Crystal; System; Functional; Mean bond length from As to the ligand's phenolic O [Å]; Mean bond length ⟨As–OH⟩ [Å]; Number of hydrogen bonds accepted from the solute by outer-shell water molecules; nHB accepted from outer-shell waters
[As(C6H4O2)(OH)] species in an aqueous medium; "trigonal pyramidal, singlet, ligand bound by 2 phenolic O; ligand, in any protonation state: catecholate"; B3LYP-D4/C-PCM with 12 explicit outer waters; 1.859; 1.796; 1; 4